DFT results

| Crystal | Space group | Method | Result |
|---|---|---|---|
| ZrV2Nb3 | No. 44 | r2SCAN meta-GGA | Zr–neighbour distance averaged over the 8 closest atoms 2.910 Å |
| Ir6Zn3ZrAl2 | No. 71 | r2SCAN meta-GGA | Zr–neighbour distance averaged over the 8 closest atoms 2.717 Å |
| Y4ZrTa3As4 | No. 12 | r2SCAN meta-GGA | Zr–neighbour distance averaged over the 8 closest atoms 2.847 Å; Ta–neighbour distance averaged over the 8 closest atoms 2.824 Å |